Computed values

According to r²SCAN+rVV10, K2PbHgBr6 [R3] has a density of states effective mass for electrons of 0.92 m_0, an effective conduction band density of states (300 K) of 2.2e+19 cm⁻³, an energy separation to the next conduction band of 2.63 eV, an effective mass (holes) of 0.80 m_0, a valence band DOS mass of 2.1 m_0 and an effective density of states in the valence band at 300 K of 7.7e+19 cm⁻³.